1. CaGe2 (space group P42/mnm): r2SCAN+D3(BJ) density of states within about 0.2 eV of the Fermi level 0.279 states/eV per atom
2. Sn2PSe2 (space group R-3m, #166): HLE17 density of states within about 0.2 eV of the Fermi level 0.264 states/eV per atom
3. GdH3 (gadolinium hydride) (space group P6_3/mmc, #194): PBEsol+SOC density of states within about 0.2 eV of the Fermi level 0.039 states/eV per atom, largest spin moment on one atom 6.758 μB, largest orbital moment on one atom, in size 0.015 μB
4. MnSnGe (manganese tin germanide) (space group I4mm, #107): rSCAN density of states within about 0.2 eV of the Fermi level 0.476 states/eV per atom, mean Fermi velocity 7.266 10⁵ m/s, spin polarisation near the Fermi level -5.49 %, largest spin moment on one atom 3.449 μB
5. Ti-Ga compound Ti5Ga (space group Cmmm, #65), at the lattice parameters of Ti5Sn: r2SCAN+SOC density of states within about 0.2 eV of the Fermi level 1.307 states/eV per atom
6. Ti3MoRu2 (space group P4/mmm): r2SCAN+rVV10 density of states within about 0.2 eV of the Fermi level 0.626 states/eV per atom
7. Ba2BiVN4 (space group P4mm), at 8 GPa: r²SCAN density of states within about 0.2 eV of the Fermi level 0.172 states/eV per atom
8. Ta3ZnN (tantalum zinc nitride) (space group Cmcm, #63), external pressure of 4 GPa: HISS density of states within about 0.2 eV of the Fermi level 0.242 states/eV per atom